Calculated properties

orthorhombic Ti2CBi (Pmmn) by a learned potential, on a structure that the potential relaxed and DFT didn't -> volume after relaxation with a machine-learning interatomic potential instead of DFT 17.39 Å^3/atom, MLIP formation energy (MLIP-relaxed structure, no DFT relaxation) -0.612 eV/atom, ML-potential decomposition energy (negative if stable, structure relaxed by the potential and not by DFT) -16 meV per atom
AlTaSiN4 (P4122) by a learned potential, on a structure that the potential relaxed and DFT didn't -> volume after relaxation with a machine-learning interatomic potential instead of DFT 9.85 Å^3/atom, MLIP formation energy (MLIP-relaxed structure, no DFT relaxation) -1.030 eV/atom, ML-potential decomposition energy (negative if stable, structure relaxed by the potential and not by DFT) 259 meV per atom
orthorhombic W4BeB4 (Cmcm) by a learned potential, on a structure that the potential relaxed and DFT didn't -> volume after relaxation with a machine-learning interatomic potential instead of DFT 9.94 Å^3/atom, MLIP formation energy (MLIP-relaxed structure, no DFT relaxation) -0.291 eV/atom, ML-potential decomposition energy (negative if stable, structure relaxed by the potential and not by DFT) 46 meV per atom
rhombohedral LaY3Sc4N8 (R-3m) by a learned potential, on a structure that the potential relaxed and DFT didn't -> volume after relaxation with a machine-learning interatomic potential instead of DFT 13.36 Å^3/atom, MLIP formation energy (MLIP-relaxed structure, no DFT relaxation) -1.851 eV/atom, ML-potential decomposition energy (negative if stable, structure relaxed by the potential and not by DFT) 118 meV per atom
trigonal Mg3Ga4Ge6N14 (P3) by a learned potential, on a structure that the potential relaxed and DFT didn't -> volume after relaxation with a machine-learning interatomic potential instead of DFT 11.75 Å^3/atom, MLIP formation energy (MLIP-relaxed structure, no DFT relaxation) -0.527 eV/atom, ML-potential decomposition energy (negative if stable, structure relaxed by the potential and not by DFT) 43 meV per atom
hexagonal Nb3MoCN3 (P-6m2) by a learned potential, on a structure that the potential relaxed and DFT didn't -> volume after relaxation with a machine-learning interatomic potential instead of DFT 10.62 Å^3/atom, MLIP formation energy (MLIP-relaxed structure, no DFT relaxation) -0.896 eV/atom, ML-potential decomposition energy (negative if stable, structure relaxed by the potential and not by DFT) 103 meV per atom
trigonal Zr2CSe2 (P-3m1) by a learned potential, on a structure that the potential relaxed and DFT didn't -> volume after relaxation with a machine-learning interatomic potential instead of DFT 19.18 Å^3/atom, MLIP formation energy (MLIP-relaxed structure, no DFT relaxation) -1.211 eV/atom, ML-potential decomposition energy (negative if stable, structure relaxed by the potential and not by DFT) 156 meV per atom
Ca5Nd4Ge10 (Amm2) by a learned potential, on a structure that the potential relaxed and DFT didn't -> volume after relaxation with a machine-learning interatomic potential instead of DFT 23.94 Å^3/atom, MLIP formation energy (MLIP-relaxed structure, no DFT relaxation) -0.721 eV/atom, ML-potential decomposition energy (negative if stable, structure relaxed by the potential and not by DFT) 40 meV per atom
monoclinic Na3Bi2O6 (P2) by a learned potential, on a structure that the potential relaxed and DFT didn't -> volume after relaxation with a machine-learning interatomic potential instead of DFT 14.30 Å^3/atom, MLIP formation energy (MLIP-relaxed structure, no DFT relaxation) -1.340 eV/atom, ML-potential decomposition energy (negative if stable, structure relaxed by the potential and not by DFT) 59 meV per atom
rhombohedral Ti2Mo2Pd6N3 (R-3m) by a learned potential, on a structure that the potential relaxed and DFT didn't -> volume after relaxation with a machine-learning interatomic potential instead of DFT 12.49 Å^3/atom, MLIP formation energy (MLIP-relaxed structure, no DFT relaxation) -0.600 eV/atom, ML-potential decomposition energy (negative if stable, structure relaxed by the potential and not by DFT) 89 meV per atom
Ag2Co2Te5Se (Pmmn) by a learned potential, on a structure that the potential relaxed and DFT didn't -> volume after relaxation with a machine-learning interatomic potential instead of DFT 23.56 Å^3/atom, MLIP formation energy (MLIP-relaxed structure, no DFT relaxation) -0.131 eV/atom, ML-potential decomposition energy (negative if stable, structure relaxed by the potential and not by DFT) 79 meV per atom
orthorhombic LaSeCl (Pca21) by a learned potential, on a structure that the potential relaxed and DFT didn't -> volume after relaxation with a machine-learning interatomic potential instead of DFT 29.40 Å^3/atom, MLIP formation energy (MLIP-relaxed structure, no DFT relaxation) -2.473 eV/atom, ML-potential decomposition energy (negative if stable, structure relaxed by the potential and not by DFT) 91 meV per atom
LiMgBeInTe4 (I-4) by a learned potential, on a structure that the potential relaxed and DFT didn't -> volume after relaxation with a machine-learning interatomic potential instead of DFT 29.20 Å^3/atom, MLIP formation energy (MLIP-relaxed structure, no DFT relaxation) -0.758 eV/atom, ML-potential decomposition energy (negative if stable, structure relaxed by the potential and not by DFT) 22 meV per atom
Si2H2S3 (Pmmn) by a learned potential, on a structure that the potential relaxed and DFT didn't -> volume after relaxation with a machine-learning interatomic potential instead of DFT 20.92 Å^3/atom, MLIP formation energy (MLIP-relaxed structure, no DFT relaxation) -0.489 eV/atom, ML-potential decomposition energy (negative if stable, structure relaxed by the potential and not by DFT) 39 meV per atom
triclinic Na7GdBeGa6Ge5H8B2O24 (P1) by a learned potential, on a structure that the potential relaxed and DFT didn't -> volume after relaxation with a machine-learning interatomic potential instead of DFT 13.69 Å^3/atom, MLIP formation energy (MLIP-relaxed structure, no DFT relaxation) -1.848 eV/atom, ML-potential decomposition energy (negative if stable, structure relaxed by the potential and not by DFT) 129 meV per atom
orthorhombic Pt3Sn2 (Pnma) by a learned potential, on a structure that the potential relaxed and DFT didn't -> volume after relaxation with a machine-learning interatomic potential instead of DFT 18.08 Å^3/atom, MLIP formation energy (MLIP-relaxed structure, no DFT relaxation) -0.452 eV/atom, ML-potential decomposition energy (negative if stable, structure relaxed by the potential and not by DFT) 74 meV per atom
orthorhombic PdPtZnSi (Cmcm) by a learned potential, on a structure that the potential relaxed and DFT didn't -> volume after relaxation with a machine-learning interatomic potential instead of DFT 15.03 Å^3/atom, MLIP formation energy (MLIP-relaxed structure, no DFT relaxation) -0.454 eV/atom, ML-potential decomposition energy (negative if stable, structure relaxed by the potential and not by DFT) 200 meV per atom
tetragonal Mg2Pd2Sn (P4/mbm) by a learned potential, on a structure that the potential relaxed and DFT didn't -> volume after relaxation with a machine-learning interatomic potential instead of DFT 17.49 Å^3/atom, MLIP formation energy (MLIP-relaxed structure, no DFT relaxation) -0.610 eV/atom, ML-potential decomposition energy (negative if stable, structure relaxed by the potential and not by DFT) 57 meV per atom
cubic Ni9Ga8Si8 (F-43m) by a learned potential, on a structure that the potential relaxed and DFT didn't -> volume after relaxation with a machine-learning interatomic potential instead of DFT 13.53 Å^3/atom, MLIP formation energy (MLIP-relaxed structure, no DFT relaxation) -0.350 eV/atom, ML-potential decomposition energy (negative if stable, structure relaxed by the potential and not by DFT) 50 meV per atom
tetragonal K2ZnO2 (I4/mmm) by a learned potential, on a structure that the potential relaxed and DFT didn't -> volume after relaxation with a machine-learning interatomic potential instead of DFT 19.89 Å^3/atom, MLIP formation energy (MLIP-relaxed structure, no DFT relaxation) -1.486 eV/atom, ML-potential decomposition energy (negative if stable, structure relaxed by the potential and not by DFT) 72 meV per atom
triclinic Cu6ZnO8 (P-1) by a learned potential, on a structure that the potential relaxed and DFT didn't -> volume after relaxation with a machine-learning interatomic potential instead of DFT 10.38 Å^3/atom, MLIP formation energy (MLIP-relaxed structure, no DFT relaxation) -0.763 eV/atom, ML-potential decomposition energy (negative if stable, structure relaxed by the potential and not by DFT) 92 meV per atom
monoclinic Ti9C4Bi4 (C2/m) by a learned potential, on a structure that the potential relaxed and DFT didn't -> volume after relaxation with a machine-learning interatomic potential instead of DFT 17.27 Å^3/atom, MLIP formation energy (MLIP-relaxed structure, no DFT relaxation) -0.541 eV/atom, ML-potential decomposition energy (negative if stable, structure relaxed by the potential and not by DFT) 53 meV per atom
orthorhombic YCoAl (Pnma) by a learned potential, on a structure that the potential relaxed and DFT didn't -> volume after relaxation with a machine-learning interatomic potential instead of DFT 17.80 Å^3/atom, MLIP formation energy (MLIP-relaxed structure, no DFT relaxation) -0.456 eV/atom, ML-potential decomposition energy (negative if stable, structure relaxed by the potential and not by DFT) 18 meV per atom
orthorhombic AuBi (Cmcm) by a learned potential, on a structure that the potential relaxed and DFT didn't -> volume after relaxation with a machine-learning interatomic potential instead of DFT 23.43 Å^3/atom, MLIP formation energy (MLIP-relaxed structure, no DFT relaxation) 0.042 eV/atom, ML-potential decomposition energy (negative if stable, structure relaxed by the potential and not by DFT) 42 meV per atom